Calculated properties

Q: What does binary-encounter-Bethe (BEB) theory on G0W0 levels//ωB97X-D3(BJ) give for gaseous WO(OMe) (name: methoxooxotungsten) (remark: not checked against measurements)?
A: The peak total electron-impact ionization cross section is 12.0 Å² and the electron energy at the peak of the ionization cross section is 78 eV.

Task: estimate the PBEsol on HSE06 geometries result for Nb on Hf's site next to Si on Hf's site in monoclinic HfO2 (space group P21/c) (charge -2, spin 1/2, about C1 symmetry, nucleus: O with 3 Hf at 2.07 to 2.15 Å, 6.22 Å from the atom with the most spin) (remark: may be spin-contaminated).
Answer: isotropic ¹⁷O hyperfine coupling a 23.8 MHz, axial ¹⁷O hyperfine coupling b (A∥ = a + 2b) 3.33 MHz, quadrupole coupling eQVzz/h of ¹⁷O 0.77 MHz and net spin on the atom (in its Voronoi cell) -0.039 electrons

Q: What does DFT-r2SCAN give for an O atom (bonded to 2 In, 1 Ga and 1 Zn; 3.75 Å from the defect) at interstitial H (charge -1; as H on metal; nearest metals Ga at 1.6 Å, Zn at 1.8 Å, Ga at 2.8 Å, Ga at 2.9 Å and In at 3.1 Å) in amorphous InGaZnO_x (In/Ga/Zn molar ratio 1/4/1) (remark: such values missed their lab check; a learned potential made the glass; usually not the lowest form at this charge; includes a lasting rearrangement of the glass)?
A: The quadrupole coupling C_Q of ¹⁷O is -2.56 MHz and the field-gradient asymmetry η is 0.82.

Task: estimate the DFT-HSE06 result for F on O's site in amorphous In-Zn oxide (In:Zn = 1:1) (Fermi level at the conduction band minimum, against ½F2 and ½O2) (remark: a learned potential made the glass; not checked against measurements; some sites trap no further electrons).
Answer: standard deviation over sites of the formation energy (charge +1) 0.30 eV

Task: estimate the DFT-HSE06 result for the Ca_{Al}-Ge_{Al} complex in w-AlN (charge +1, spin 1/2, about C1 symmetry, nucleus: Ge with 4 N at 1.81 to 1.88 Å, part of the defect, 5.25 Å from the atom with the most spin) (remark: the isotropic part lacks core polarization).
Answer: principal ⁷³Ge hyperfine value (smallest in size) -0.25 MHz, principal ⁷³Ge hyperfine value (middle in size) -0.26 MHz and principal ⁷³Ge hyperfine value (largest in size) -0.38 MHz

Task: estimate the harmonic transition-state theory on r2SCAN+rVV10//rev-vdW-DF2 result for *CH3CH(CH3)OH → *CH3CH(CH2)OH + *H on CO*-precovered Ir(111), 7.8 CO* nm⁻² (surface cell area 1.03 nm²) (remark: the same calculation in rev-vdW-DF2 missed its lab check on clean surfaces' barriers; the layer rearranges into a higher form than its reference, and a lower one may exist; may be too fast, as any rise to the separated fragments isn't counted).
Answer: log10 of the forward rate constant in s⁻¹ (200 °C) 3.3, log10 of the forward rate constant in s⁻¹ (300 °C) 4.9, log10 of the forward rate constant in s⁻¹ (400 °C) 6.0 and log10 of the reaction probability per collision from the gas (300 °C, if the layer doesn't block it) -6.3

Task: estimate the RPBE result for O diffusion along the Σ5 (001) twist grain boundary in fcc Cu (remark: the same calculation in r2SCAN missed its lab check).
Answer: energy of the substitutional O above the most stable state of O there 0.32 eV and energy of the interstitial O above the most stable state of O there 0.00 eV

Q: What does DFT-r2SCAN give for an O atom (bonded to 1 In and 2 Ga; 3.70 Å from the defect) at interstitial H (charge +1; as a hydroxyl; nearest metals Ga at 2.5 Å, In at 2.6 Å, In at 2.9 Å, Ga at 3.1 Å and Ga at 3.2 Å) in a-InGaO (In:Ga = 1:1) (remark: such values missed their lab check; a learned potential made the glass)?
A: The quadrupole coupling C_Q of ¹⁷O is -6.03 MHz and the field-gradient asymmetry η is 0.61.

Task: estimate the DFT-r2SCAN result for the Si_{Hf}-Si_{Hf} complex in HfZrO4 (space group Pc, no. 7) (polar o-phase, Hf/Zr on alternating (001) planes, q = 0, defect point group C1).
Answer: mean distance from Si to 3 O neighbours (for the defect's Si with the shorter distance to its nearest O, 96-site cell, one k-point) 1.724 Å, mean distance from Si to 3 O neighbours (for the defect's Si with the longer distance to its nearest O, 96-site cell, one k-point) 1.735 Å and net spin moment 0 μB

Q: What does LAK on r2SCAN geometries give for an O atom (bonded to 2 In and 2 Zn; 3.00 Å from the defect) at an O vacancy holding one H (charge -1; as H on metal; the missing O was bonded to 1 In, 1 Ga and 1 Zn; nearest metals Zn at 1.7 Å, Ga at 1.7 Å, In at 2.3 Å, In at 2.8 Å and Zn at 3.2 Å) in amorphous InGaZnO_x (In/Ga/Zn molar ratio 2/1/3) (remark: such values missed their lab check; a learned potential made the glass; it may ionize in a larger cell; metals trap two of the electrons, and in HSE06 such forms are almost never as stable as charge +1)?
A: The quadrupole coupling C_Q of ¹⁷O is -2.87 MHz.

Q: What does r2SCAN+rVV10 give for the etch step (*Ge)(*GeH)GeBr2 + Br2(g) → (*GeH)GeBr3 + *GeBr (Br2 breaking the Ge-Ge back bond; once the site has reacted with 1 HBr) on Ge(110) with one H on each top Ge atom (1.36 nm² surface cell) (remark: not checked against measurements)?
A: The adsorption energy before reaction (negative if bound) is -0.49 eV and the reaction energy (from the separated reactants to the product) is -3.01 eV.

Q: What does r2SCAN+rVV10 give for the etch step (*O)SiF3 + H2O(g) + H2O(g) → *OH + H2O(g) + SiF3(OH)(g) (H2O breaking the last Si-O back bond, with a second H2O as the proton's relay; once the site has reacted with 2 HF) on α-cristobalite SiO2(101) slab terminated by 4.9 single Si–OH groups per nm² of surface (1.63 nm² surface cell)?
A: The change in the cell's outward dipole (after the step, with any gaseous product gone, from the surface before the step) is 0.10 e Å.